scalar-relativistic r²SCAN gives the isolated neutral In–Pt diatomic system (spin treatment: unrestricted, state: lowest found) a net number of unpaired spins (1.8 Å apart) of 1, a net number of unpaired spins (2 Å apart) of 1 and a net number of unpaired spins (2.2 Å apart) of 1.